| crystal | space group | case | method | remark | result |
|---|---|---|---|---|---|
| CoPtF₆ | P-31c | - | LDA | doubtful: it includes the strain energy of another functional's geometry | energy of formation -1.64 eV per atom |
| Si₄C | Imm2 | - | OFR2 | - | density of states within about 0.4 eV of the Fermi level 0.065 states/eV per atom |
| K₂CdGeSe₄ | - | slab model of the (100) surface, with a thickness of about 8 Å, orientation given in the ordered crystal's own axes | HISS+SOC | - | calculated band gap 2.79 eV |
| 1T-HfSe2 | P-3m1 | Pb substituting for Hf, 1 in 9 | LDA | doubtful: it includes the strain energy of another functional's geometry | substitution energy 4.20 eV |
| BaSrCrO₄ | P2₁/m | (010) face, 11.5 Å thick film | r2SCAN+rVV10 | - | largest spin moment on one atom 1.561 μB |
| K₂PuCl₆ | C2/m | (110) face, 11.7 Å thick film | PBEsol | - | ionization potential 5.94 eV |
| YRhBi₂ | P4/nmm | (100) face, 11.3 Å thick film | BEEF-vdW | doubtful: it includes the strain energy of another functional's geometry | surface energy 0.64 J/m² |
| SrLa₄Pt₄ | - | slab model of the (100) surface, film thickness ~10 Å, plane indexed on the ordered lattice, Y replacing the outermost La atoms | r2SCAN | - | work function 3.11 eV |
| Zr2Ge | P-62m | (10-10) surface, 19.2 Å film | r2SCAN | - | mean distance to the nearest neighbour 2.789 Å; distance between the film's outermost nuclei 17.59 Å; shortest distance between two atoms 2.700 Å |
| Zr2TiO6 | P42/mnm | (100) surface, 4.8 Å film | PBEsol | - | calculated band gap 3.82 eV |
| Ag₄CuIn | P3m1 | (11-20) face, 4.4 Å thick film | AM05 | doubtful | work function 4.19 eV |
| Y₂PtTe | R3m | - | PBEsol | - | density of states within about 0.2 eV of the Fermi level 0.347 states/eV per atom; mean Fermi velocity 3.207 10⁵ m/s; shear modulus (Hill average) 33.40 GPa; Young's modulus (Hill average) 87.03 GPa; elastic constant C11 105.4 GPa; elastic constant C12 48.84 GPa |
| WIr₂Pd | P-6m2 | Au dopant on a Pd site, doped with 25% gold and biaxially strained by +0.75% in the (0001) plane | PBEsol | - | lattice constant a 2.775 Å; lattice constant c 8.918 Å; mean distance from the doped site to its 12 nearest neighbours 2.806 Å; change in volume per atom 0.769 % |
| HfSbS₄ | - | F dopant on a S site (next to 2 Hf and 1 Sb) in a sheet, substituted fraction x = 1/24 | PBEsol | - | density of states within about 0.4 eV of the Fermi level 0.249 states/eV per atom |
| Po | Pm-3m | (111) surface, 11.4 Å film | r2SCAN+SOC | doubtful: it includes the strain energy of another functional's geometry | surface energy 0.34 J/m² |
| ordered Ni₅Al₀.₅In₂.₅ | Immm | - | r2SCAN | - | density 9.107 g/cm³; mean distance to the nearest neighbour 2.514 Å; lattice constant a 6.772 Å; lattice constant b 7.960 Å; lattice constant c 8.037 Å; mean distance from Al to its 12 nearest neighbours 2.643 Å |
| Sn₅BiSe₆ | C2/m | - | LDA | doubtful: it includes the strain energy of another functional's geometry | energy of formation -0.38 eV per atom |
| V₃Pd₂ | I4/mmm | W dopant on a vanadium site (13-fold site), substituted fraction x = 1/15 | r2SCAN | - | density of states within about 0.4 eV of the Fermi level 0.839 states/eV per atom |
| CrCuAl2 | P4/mmm | neutral Cu-on-Al antisite, 32-atom cell, from the pure elements | r2SCAN+rVV10 | - | defect formation energy 0.72 eV |
| La₂Cu₃PtGe₄ | P-4m2 | - | r2SCAN | - | lattice constant a 4.278 Å; lattice constant c 10.09 Å |
| Y8GaAl2 | P-1 | neutral Al vacancy, 33-atom cell, from the pure elements | r2SCAN+D3(BJ)-ATM | - | defect formation energy 2.00 eV |
| KNOF₂ | Pnma | (100) face, 3.4 Å thick film | HSE06 | - | ionization potential 7.64 eV |
| Pb3Sn2SeTe4 | Imm2 | (100) surface, 6.7 Å film | r2SCAN | - | surface energy 0.48 J/m² |
| TlCuHfS₃ | Cmcm | (110) face, 10.6 Å thick film | HSE06 | - | calculated band gap 2.00 eV |